## low-density amorphous structure of InGaZnO₄ at 4.75 grams per cubic centimetre, O atom (bonded to 3 In; 3.95 Å from the defect) at an O vacancy holding two H (charge +2; as one H on metal and a hydroxyl; the missing O was bonded to 1 Ga and 2 Zn; nearest metals Ga at 1.8 Å, Zn at 2.5 Å, Zn at 2.8 Å, In at 3.1 Å and Ga at 3.7 Å)
HSE06 on r2SCAN geometries results
remark: such values missed their lab check; a learned potential made the glass
¹⁷O C_Q: 5.12 MHz

## amorphous In-Ga-Zn oxide (In:Ga:Zn = 3:1:2), O atom (bonded to 1 In, 2 Ga and 1 Zn at 1.99 to 2.25 Å), defect-free, quenched sample 7
HSE06 on r2SCAN geometries results
remark: such values missed their lab check; a learned potential made the glass; the sign means little, as η is near 1
¹⁷O C_Q: -3.35 MHz